Simulation summary

PBEsol run on Cs2LiRuC6N6 (Fm-3m) finished: density of states within about 0.4 eV of the Fermi level = 0.335 states/eV per atom, spin polarisation near the Fermi level = -43.81 %, largest spin moment on one atom = 0.639 μB
r2SCAN run on MgZn4O5 (Immm, orthorhombic), -1% biaxial strain in the (001) plane finished: longest distance from Zn to its first shell of neighbours = 2.149 Å, strain normal to the (001) plane = 0.811 %
MACE-MPA-0 (machine-learned potential) run on Nb2IrGe2 (P4/mbm, tetragonal) finished: lowest optical phonon at the zone centre (negative if imaginary) = 31.76 cm⁻¹
PBEsol run on MnPtCoAl (F-43m) finished: bulk modulus = 204 GPa
vdW-DF2 run on Bi2FeAlO6 (P4/mmm, tetragonal) finished: density of states within about 0.2 eV of the Fermi level = 0.321 states/eV per atom, spin polarisation near the Fermi level = -72.90 %, largest spin moment on one atom = 3.510 μB
HSE06 run on Heusler TiRu2Ga (Fm-3m, cubic) finished: density of states within about 0.2 eV of the Fermi level = 0.648 states/eV per atom, mean Fermi velocity = 4.112 10⁵ m/s
r2SCAN run on Al7PAs2Sb4 (R3m, rhombohedral), at 4 GPa finished: mean electron effective mass = 0.35 electron masses
r2SCAN run on GeSi5 (P-3m1, trigonal) (remark: without LO-TO splitting) finished: highest zone-center phonon frequency = 513 cm⁻¹
PBEsol+SOC run on MnAl (P4/mmm), -0.75% uniaxial strain along [001] finished: net magnetic moment = 1.13 μB per atom
PBEsol run on RhFeNi2O6 (R3, rhombohedral), R3 order with 100% unlike pairs finished: density of states within about 0.4 eV of the Fermi level = 0.626 states/eV per atom, spin polarisation near the Fermi level = -32.56 %, largest spin moment on one atom = 1.410 μB
HSE12s run on Ti2WC2 (P4/mbm, tetragonal) finished: density of states within about 0.2 eV of the Fermi level = 0.189 states/eV per atom
PBEsol run on YMnRh2 (P4/mmm, tetragonal) finished: net magnetic moment = 1.15 μB per atom